{"compound": "(10-10) surface of LaCl3", "system": "ligand transfer Cl* + HCOOH → HCOO* + HCl, which hands HCOO to a top La atom (originally bonded to 8 Cl), 1.96 nm² supercell", "method": "transition-state theory on rev-vdW-DF2//r²SCAN+rVV10", "remark": "r2SCAN+rVV10 missed its lab check on barriers", "log10 r (r in s⁻¹ per free site) from the gas phase at 1 Torr, 150 °C": -1.2, "log10 r (r in s⁻¹ per free site) from the gas phase at 1 Torr, 250 °C": -0.8, "log10 r (r in s⁻¹ per free site) from the gas phase at 1 Torr, 350 °C": -0.4, "lg(k/s⁻¹) at 150 °C, reactant already adsorbed": -1.0, "lg(k/s⁻¹) at 250 °C, reactant already adsorbed": 1.6, "lg(k/s⁻¹) at 350 °C, reactant already adsorbed": 3.3}
{"compound": "SiO2 (amorphous, OH coverage 4.1 nm⁻²)", "system": "reaction O-SiMe2Cl* + H2O → O-SiMe2(OH)* + HCl (co-reactant's ligand exchange; following O-H* + SiMe2Cl2 → O-SiMe2Cl* + HCl; the grafted Si is bonded to one O of the surface), cell area 1.45 nm²", "method": "transition-state theory on RPBE//r²SCAN+rVV10", "remark": "r2SCAN+rVV10 missed its lab check on barriers; one patch of a glass that a learned potential made", "log10 of the barrier-crossing rate in s⁻¹ per vacant site from the gas phase at 100 °C and 1 Torr": -13.5, "log10 of the barrier-crossing rate in s⁻¹ per vacant site from the gas phase at 200 °C and 1 Torr": -10.5, "log10 of the barrier-crossing rate in s⁻¹ per vacant site from the gas phase at 300 °C and 1 Torr": -8.6, "log10 of the barrier-crossing rate in s⁻¹ per vacant site from the gas phase at 400 °C and 1 Torr": -7.2, "lg(k/s⁻¹) for passage over the barrier from the adsorbed state at 100 °C": -7.0, "lg(k/s⁻¹) for passage over the barrier from the adsorbed state at 200 °C": -3.5}
{"compound": "β-Si3N4(0001) with F and NH coverages of 6.0 and 6.0 nm⁻²", "system": "etch step (*N)2(*NH)SiF + HF(g) → (*N)(*NH)SiF2 + *NH (HF breaking the Si-N back bond (to *N)), cell area 1.50 nm²", "method": "transition-state theory on r²SCAN+rVV10", "remark": "this method missed its lab check on barriers", "log₁₀ of the barrier-crossing rate (s⁻¹ per free site) from the gas phase at 25 °C and 1 Torr": -11.9, "log₁₀ of the barrier-crossing rate (s⁻¹ per free site) from the gas phase at 250 °C and 1 Torr": -5.9, "log₁₀ of the barrier-crossing rate (s⁻¹ per free site) from the gas phase at 600 °C and 1 Torr": -2.7, "log10 of the rate constant in s⁻¹ for passage from the adsorbed state through the TS at 25 °C": -5.9, "log10 of the rate constant in s⁻¹ for passage from the adsorbed state through the TS at 250 °C": 1.3}
{"compound": "clean Ge(111)-2×2 with adatoms", "system": "reaction PCl3(g) → PCl2* + Cl* (dissociative adsorption; PCl2 goes to the Ge adatom and Cl to the Ge rest atom) at an adatom and the nearest rest atom (bare Ge and bare Ge), 1.66 nm² cell", "method": "transition-state theory on r²SCAN+rVV10", "remark": "this method missed its lab check on barriers; a barrierless path may exist", "log10 r (r in s⁻¹ per free site), from the gas phase at 1 Torr and 300 °C": -0.4, "log10 r (r in s⁻¹ per free site), from the gas phase at 1 Torr and 400 °C": -0.1, "log10 r (r in s⁻¹ per free site), from the gas phase at 1 Torr and 500 °C": 0.1, "common logarithm of the rate constant in s⁻¹ for the adsorbed reactant to cross the barrier at 300 °C": 5.7, "common logarithm of the rate constant in s⁻¹ for the adsorbed reactant to cross the barrier at 400 °C": 6.6, "common logarithm of the rate constant in s⁻¹ for the adsorbed reactant to cross the barrier at 500 °C": 7.3}
{"compound": "Cl/Si0.5Ge0.5(100)-(2×1) at a coverage of one Cl on each dimer atom", "system": "etch step (*Si)2SiCl2 + Cl2(g) → (*Si)SiCl3 + *SiCl (Cl2 breaking the Si-Si back bond; once the site has reacted with 1 Cl2), reacting Si initially bonded to two Cl (2.04, 2.06 Å) and two Si (2.33, 2.33 Å), breaking the 2.33 Å bond, cell area 1.22 nm²", "method": "transition-state theory on HSE06-D3(BJ)//r²SCAN+rVV10", "remark": "r2SCAN+rVV10 missed its lab check on barriers; a higher saddle may lie on the way; a lower path may exist; includes the strain of a crowded layer; one random arrangement of the alloy", "log₁₀ of the barrier-crossing rate (s⁻¹ per free site) from the gas phase at 25 °C and 1 Torr": -14.9, "log₁₀ of the barrier-crossing rate (s⁻¹ per free site) from the gas phase at 250 °C and 1 Torr": -7.6, "log₁₀ of the barrier-crossing rate (s⁻¹ per free site) from the gas phase at 600 °C and 1 Torr": -3.5, "log10 of the rate constant in s⁻¹ for passage from the adsorbed state through the TS at 25 °C": -8.5, "log10 of the rate constant in s⁻¹ for passage from the adsorbed state through the TS at 250 °C": 0.0}
{"compound": "Si(100)-(2×1), with one H on each dimer atom", "system": "reaction Si-H* + BMe3 → Si-BMe2* + CH4 (ligand exchange on a hydrogen-ended surface), 1.18 nm² cell", "method": "transition-state theory on RPBE//r²SCAN+rVV10", "remark": "not checked against measurements", "log10 of the barrier-crossing rate in s⁻¹ per vacant site from the gas phase at 100 °C and 1 Torr": -21.4, "log10 of the barrier-crossing rate in s⁻¹ per vacant site from the gas phase at 200 °C and 1 Torr": -16.9, "log10 of the barrier-crossing rate in s⁻¹ per vacant site from the gas phase at 300 °C and 1 Torr": -13.9, "log10 of the barrier-crossing rate in s⁻¹ per vacant site from the gas phase at 400 °C and 1 Torr": -11.8}
{"compound": "(0001) surface of LaF3", "system": "ligand transfer F* + Zn(CH3)2 → CH3* + ZnF(CH3), which hands CH3 to a top La atom (originally bonded to 9 F), 1.33 nm² supercell", "method": "transition-state theory on r²SCAN+rVV10", "remark": "this method missed its lab check on barriers; a lower path may exist; the products lie above the transition state", "log10 r (r in s⁻¹ per free site) from the gas phase at 1 Torr, 150 °C": -13.1, "log10 r (r in s⁻¹ per free site) from the gas phase at 1 Torr, 250 °C": -10.3, "log10 r (r in s⁻¹ per free site) from the gas phase at 1 Torr, 350 °C": -8.3, "lg(k/s⁻¹) at 150 °C, reactant already adsorbed": -9.7, "lg(k/s⁻¹) at 250 °C, reactant already adsorbed": -5.3, "lg(k/s⁻¹) at 350 °C, reactant already adsorbed": -2.3}
{"compound": "pristine GaP(110) surface", "system": "etch step *PH + HCl(g) → Cl (on 1 Ga) + *PH-H (HCl splitting its H-Cl bond; once the site has reacted with 1 HCl), 1.25 nm² supercell", "method": "transition-state theory on rev-vdW-DF2//r²SCAN+rVV10", "remark": "not checked against measurements", "log10 r (r in s⁻¹ per free site) from the gas phase at 1 Torr, 250 °C": 1.9, "log10 r (r in s⁻¹ per free site) from the gas phase at 1 Torr, 600 °C": 2.4, "lg(k/s⁻¹) at 25 °C, reactant already adsorbed": -1.2, "lg(k/s⁻¹) at 250 °C, reactant already adsorbed": 5.0, "lg(k/s⁻¹) at 600 °C, reactant already adsorbed": 8.3}
{"compound": "otherwise hydrogen-covered (11-20) face of 4H-SiC", "system": "reaction SiCl2(g) + CH3* → CH2(SiHCl2)* (insertion in a surface bond) at a surface Si atom, hydrogen attached to an adjacent carbon atom, in-plane cell area 1.07 nm²", "method": "transition-state theory on rev-vdW-DF2//r²SCAN+rVV10", "remark": "not checked against measurements; a higher saddle may lie on the way", "log10 of the barrier-crossing rate in s⁻¹ per vacant site from the gas phase at 1100 °C and 1 Torr": -3.6, "log10 of the barrier-crossing rate in s⁻¹ per vacant site from the gas phase at 1350 °C and 1 Torr": -2.6, "log10 of the barrier-crossing rate in s⁻¹ per vacant site from the gas phase at 1600 °C and 1 Torr": -1.9, "lg(k/s⁻¹) for passage over the barrier from the adsorbed state at 1100 °C": 5.2, "lg(k/s⁻¹) for passage over the barrier from the adsorbed state at 1350 °C": 6.4, "lg(k/s⁻¹) for passage over the barrier from the adsorbed state at 1600 °C": 7.2}
{"compound": "amorphous AlOF", "system": "ligand transfer F* + SOCl2 → Cl* + SOFCl, which hands Cl to a top Al atom (originally bonded to 4 F and 2 O), 1.39 nm² cell", "method": "transition-state theory on r²SCAN+rVV10", "remark": "this method missed its lab check on barriers; a higher saddle may lie on the way; a lower path may exist; one site of one small amorphous model; the barrier may be largely the molecule's release from another site; the starting site has a lower form", "log10 r (r in s⁻¹ per free site) from the gas phase at 1 Torr, 150 °C": -6.0, "log10 r (r in s⁻¹ per free site) from the gas phase at 1 Torr, 250 °C": -4.9, "log10 r (r in s⁻¹ per free site) from the gas phase at 1 Torr, 350 °C": -4.1, "lg(k/s⁻¹) at 150 °C, reactant already adsorbed": -4.4, "lg(k/s⁻¹) at 250 °C, reactant already adsorbed": -1.2, "lg(k/s⁻¹) at 350 °C, reactant already adsorbed": 1.0}
{"compound": "pristine InAs(110) surface", "system": "reaction WF6 → WF5* + F* (dissociative adsorption), 1.57 nm² supercell", "method": "transition-state theory on RPBE//r²SCAN+rVV10", "remark": "r2SCAN+rVV10 missed its lab check on barriers", "log10 r (r in s⁻¹ per free site), from the gas phase at 1 Torr and 100 °C": -17.4, "log10 r (r in s⁻¹ per free site), from the gas phase at 1 Torr and 200 °C": -13.4, "log10 r (r in s⁻¹ per free site), from the gas phase at 1 Torr and 300 °C": -10.8, "log10 r (r in s⁻¹ per free site), from the gas phase at 1 Torr and 400 °C": -9.0}
{"compound": "diamond(100)-(2×1), with one H on each dimer atom", "system": "etch step (*C)2CH2 + H(g) → (*C)CH3 + *C• (H• breaking the C-C back bond; once the site has reacted with 1 H2), 1.01 nm² cell", "method": "transition-state theory on HSE06-D3(BJ)//r²SCAN+rVV10", "remark": "this method missed its lab check on barriers; semilocal DFT tends to lower or remove radicals' barriers", "log10 r (r in s⁻¹ per free site) from the gas phase at 1 Torr, 25 °C": -21.4, "log10 r (r in s⁻¹ per free site) from the gas phase at 1 Torr, 250 °C": -10.1, "log10 r (r in s⁻¹ per free site) from the gas phase at 1 Torr, 600 °C": -4.1}
{"compound": "GaN(0001) surface with hydrogen adatoms", "system": "reaction N2H4(g) + H* → N2H3* + H2(g) (exchange with a surface group; the molecule's H atom bonds to the surface group's H atom, and the rest of the molecule stays on the surface) at a surface Ga atom, 3/4 ML H, 1.05 nm² supercell", "method": "transition-state theory on HSE06-D3(BJ)//r²SCAN+rVV10", "remark": "not checked against measurements", "log10 r (r in s⁻¹ per free site), from the gas phase at 1 Torr and 700 °C": 3.6, "log10 r (r in s⁻¹ per free site), from the gas phase at 1 Torr and 900 °C": 3.2, "log10 r (r in s⁻¹ per free site), from the gas phase at 1 Torr and 1100 °C": 3.1, "common logarithm of the rate constant in s⁻¹ for going from an intermediate over the barrier at 700 °C": 4.5, "common logarithm of the rate constant in s⁻¹ for going from an intermediate over the barrier at 900 °C": 6.0, "common logarithm of the rate constant in s⁻¹ for going from an intermediate over the barrier at 1100 °C": 7.2}
{"compound": "clean InP(001)-2×4 with mixed dimers", "system": "reaction As(CH3)3(g) → As(CH3)2* + CH3* (dissociative adsorption; As(CH3)2 goes to the P atom and CH3 to the In atom) at the two atoms of one dimer (bare In and bare P), 2.77 nm² cell", "method": "transition-state theory on rev-vdW-DF2//r²SCAN+rVV10", "remark": "r2SCAN+rVV10 missed its lab check on barriers", "log10 of the barrier-crossing rate in s⁻¹ per vacant site from the gas phase at 400 °C and 1 Torr": -6.3, "log10 of the barrier-crossing rate in s⁻¹ per vacant site from the gas phase at 550 °C and 1 Torr": -4.7, "log10 of the barrier-crossing rate in s⁻¹ per vacant site from the gas phase at 700 °C and 1 Torr": -3.6, "lg(k/s⁻¹) for passage over the barrier from the adsorbed state at 400 °C": -0.5, "lg(k/s⁻¹) for passage over the barrier from the adsorbed state at 550 °C": 2.0, "lg(k/s⁻¹) for passage over the barrier from the adsorbed state at 700 °C": 3.7}
{"compound": "clean InN(000-1)-2×2 with In adatoms", "system": "reaction N2H4(g) → NH2* + NH2* (dissociative adsorption; NH2 goes to the In adatom and NH2 to the N rest atom) at an adatom and the nearest rest atom (bare In and bare N), 1.30 nm² cell", "method": "transition-state theory on r²SCAN+rVV10", "remark": "this method missed its lab check on barriers", "log10 r (r in s⁻¹ per free site), from the gas phase at 1 Torr and 400 °C": 4.3, "log10 r (r in s⁻¹ per free site), from the gas phase at 1 Torr and 550 °C": 4.1, "log10 r (r in s⁻¹ per free site), from the gas phase at 1 Torr and 700 °C": 3.9, "common logarithm of the rate constant in s⁻¹ for the adsorbed reactant to cross the barrier at 400 °C": 4.8, "common logarithm of the rate constant in s⁻¹ for the adsorbed reactant to cross the barrier at 550 °C": 6.4, "common logarithm of the rate constant in s⁻¹ for the adsorbed reactant to cross the barrier at 700 °C": 7.6}
{"compound": "OH-terminated α-Al2O3(0001) with a bridging-OH coverage of 15.3 per nm²", "system": "reaction (O)2AlEt* + H2O → (O)2Al(OH)* + C2H6 (co-reactant's ligand exchange; following O-H* + AlEt3 → O-AlEt2* + C2H6 and then O-H* + O-AlEt2* → (O)2AlEt* + C2H6; the grafted Al is bonded to two O and one OH of the surface), 1.37 nm² supercell", "method": "transition-state theory on RPBE//r²SCAN+rVV10", "remark": "r2SCAN+rVV10 missed its lab check on barriers", "log10 r (r in s⁻¹ per free site), from the gas phase at 1 Torr and 100 °C": -8.3, "log10 r (r in s⁻¹ per free site), from the gas phase at 1 Torr and 200 °C": -5.9, "log10 r (r in s⁻¹ per free site), from the gas phase at 1 Torr and 300 °C": -4.4, "log10 r (r in s⁻¹ per free site), from the gas phase at 1 Torr and 400 °C": -3.3, "common logarithm of the rate constant in s⁻¹ for the adsorbed reactant to cross the barrier at 100 °C": -0.6, "common logarithm of the rate constant in s⁻¹ for the adsorbed reactant to cross the barrier at 200 °C": 2.2}
{"compound": "hydroxyl-covered β-Ga2O3(010) surface bearing 5.8 terminal and 5.8 bridging OH groups nm⁻²", "system": "reaction OH* + N2H4 → NHNH2* + H2O (surface group's replacement), 1.37 nm² supercell", "method": "transition-state theory on RPBE//r²SCAN+rVV10", "remark": "not checked against measurements; the barrier may be largely the molecule's release from another site; the products lie above the transition state", "log10 r (r in s⁻¹ per free site), from the gas phase at 1 Torr and 300 °C": -4.3, "log10 r (r in s⁻¹ per free site), from the gas phase at 1 Torr and 400 °C": -3.5, "common logarithm of the rate constant in s⁻¹ for the adsorbed reactant to cross the barrier at 100 °C": -0.5, "common logarithm of the rate constant in s⁻¹ for the adsorbed reactant to cross the barrier at 200 °C": 2.3, "common logarithm of the rate constant in s⁻¹ for the adsorbed reactant to cross the barrier at 300 °C": 4.1, "common logarithm of the rate constant in s⁻¹ for the adsorbed reactant to cross the barrier at 400 °C": 5.4}
{"compound": "otherwise unpassivated AlN(10-10) surface", "system": "reaction H2O(g) + Cl* → OH* + HCl(g) (exchange with a surface group; the molecule's H atom bonds to the surface group's Cl atom, and the rest of the molecule stays on the surface) at a surface Al atom, H bonded to a neighbouring N, A = 1.23 nm² per cell", "method": "transition-state theory on r²SCAN+rVV10", "remark": "not checked against measurements; a barrierless path may exist; the products lie above the transition state; the saddle may be that of another motion", "log10 r (r in s⁻¹ per free site), from the gas phase at 1 Torr and 1100 °C": 2.1, "log10 r (r in s⁻¹ per free site), from the gas phase at 1 Torr and 1350 °C": 2.3, "log10 r (r in s⁻¹ per free site), from the gas phase at 1 Torr and 1600 °C": 2.5}
{"compound": "bare anatase TiO2(001)", "system": "etch step *TiBr2 + HBr(g) → *TiBr2-Br + H (on 1 O), where Br is shared with Ti (HBr splitting its H-Br bond; once the site has reacted with 2 HBr), 1.28 nm² supercell", "method": "transition-state theory on r²SCAN+rVV10", "remark": "not checked against measurements; the reference surface relaxed to a lower form; the surface is metastable, as it has a lower form", "log10 r (r in s⁻¹ per free site) from the gas phase at 1 Torr, 25 °C": -7.8, "log10 r (r in s⁻¹ per free site) from the gas phase at 1 Torr, 250 °C": -3.4, "log10 r (r in s⁻¹ per free site) from the gas phase at 1 Torr, 600 °C": -1.0, "lg(k/s⁻¹) at 25 °C, reactant already adsorbed": -2.7, "lg(k/s⁻¹) at 250 °C, reactant already adsorbed": 3.5, "lg(k/s⁻¹) at 600 °C, reactant already adsorbed": 6.8}
{"compound": "amorphous GaF3", "system": "ligand transfer F* + SiCl2(CH3)2 → Cl* + SiFCl(CH3)2, which hands Cl to a top Ga atom (originally bonded to 5 F), 1.39 nm² supercell", "method": "transition-state theory on RPBE//r²SCAN+rVV10", "remark": "r2SCAN+rVV10 missed its lab check on barriers; one site of one small amorphous model", "log10 r (r in s⁻¹ per free site) from the gas phase at 1 Torr, 150 °C": -7.8, "log10 r (r in s⁻¹ per free site) from the gas phase at 1 Torr, 250 °C": -6.3, "log10 r (r in s⁻¹ per free site) from the gas phase at 1 Torr, 350 °C": -5.2}
{"compound": "H-passivated Ge(001)-(2×1)", "system": "reaction Ge2H6(g) + H* → GeH3* + GeH4(g) (exchange with a surface group; the molecule's Ge atom gives one of its own H atoms to the leaving group, and takes the surface's) at a surface Sn atom next to Ge, 2.56 nm² supercell", "method": "transition-state theory on RPBE//r²SCAN+rVV10", "remark": "not checked against measurements; a lower path may exist", "log10 r (r in s⁻¹ per free site), from the gas phase at 1 Torr and 300 °C": -11.1, "log10 r (r in s⁻¹ per free site), from the gas phase at 1 Torr and 400 °C": -9.0, "log10 r (r in s⁻¹ per free site), from the gas phase at 1 Torr and 500 °C": -7.4}
{"compound": "GaAs(110), outermost Ga atoms each bonded to one OH, outermost As atoms each bonded to one H", "system": "reaction O-H* + Si2Cl6 → O-Si(SiCl3)Cl2* + HCl (first ligand exchange; SiCl3 = trichlorosilyl), 1.35 nm² supercell", "method": "transition-state theory on RPBE//r²SCAN+rVV10", "remark": "r2SCAN+rVV10 missed its lab check on barriers; a lower path may exist", "log10 r (r in s⁻¹ per free site), from the gas phase at 1 Torr and 100 °C": -13.3, "log10 r (r in s⁻¹ per free site), from the gas phase at 1 Torr and 200 °C": -10.7, "log10 r (r in s⁻¹ per free site), from the gas phase at 1 Torr and 300 °C": -9.0, "log10 r (r in s⁻¹ per free site), from the gas phase at 1 Torr and 400 °C": -7.8}
{"compound": "hydroxylated monoclinic HfO2(-111) surface with terminal and bridging OH densities of 2.3 and 2.3 nm⁻², respectively", "system": "reaction Cr(CO)6 → Cr(CO)5* + CO (neutral ligand's displacement), 1.31 nm² supercell", "method": "transition-state theory on rev-vdW-DF2//r²SCAN+rVV10", "remark": "not checked against measurements; the barrier may be largely the molecule's release from another site", "log10 r (r in s⁻¹ per free site), from the gas phase at 1 Torr and 100 °C": -11.9, "log10 r (r in s⁻¹ per free site), from the gas phase at 1 Torr and 200 °C": -9.0, "log10 r (r in s⁻¹ per free site), from the gas phase at 1 Torr and 300 °C": -7.2, "log10 r (r in s⁻¹ per free site), from the gas phase at 1 Torr and 400 °C": -5.8}
{"compound": "otherwise clean GaN(10-10) containing one Sc in the nearest equivalent top site not bonded to the site", "system": "reaction NH3(g) + CH3* → NH2* + CH4(g) (exchange with a surface group; the molecule's H atom bonds to the surface group's C atom, and the rest of the molecule stays on the surface) at a surface Ga atom, H bonded to a neighbouring N, A = 1.32 nm² per cell", "method": "transition-state theory on ωB97M-V//r²SCAN+rVV10", "remark": "not checked against measurements; the barrier may be largely the molecule's release from another site", "log10 r (r in s⁻¹ per free site), from the gas phase at 1 Torr and 700 °C": 0.6, "log10 r (r in s⁻¹ per free site), from the gas phase at 1 Torr and 900 °C": 0.8, "log10 r (r in s⁻¹ per free site), from the gas phase at 1 Torr and 1100 °C": 0.9, "common logarithm of the rate constant in s⁻¹ for the adsorbed reactant to cross the barrier at 700 °C": 4.3, "common logarithm of the rate constant in s⁻¹ for the adsorbed reactant to cross the barrier at 900 °C": 5.7, "common logarithm of the rate constant in s⁻¹ for the adsorbed reactant to cross the barrier at 1100 °C": 6.7}
{"compound": "bare (110)-oriented rutile GeO2 surface", "system": "etch step COF2(g) → COF (on 1 O) + F (on 1 Ge) (COF2 breaking its C-F bond), cell area 1.07 nm²", "method": "transition-state theory on HSE06-D3(BJ)//r²SCAN+rVV10", "remark": "not checked against measurements; sensitive to the slab's thickness", "log₁₀ of the barrier-crossing rate (s⁻¹ per free site) from the gas phase at 25 °C and 1 Torr": -2.5, "log₁₀ of the barrier-crossing rate (s⁻¹ per free site) from the gas phase at 250 °C and 1 Torr": -1.1, "log₁₀ of the barrier-crossing rate (s⁻¹ per free site) from the gas phase at 600 °C and 1 Torr": -0.1, "log10 of the rate constant in s⁻¹ for passage from the adsorbed state through the TS at 25 °C": -1.1, "log10 of the rate constant in s⁻¹ for passage from the adsorbed state through the TS at 250 °C": 4.7, "log10 of the rate constant in s⁻¹ for passage from the adsorbed state through the TS at 600 °C": 7.8}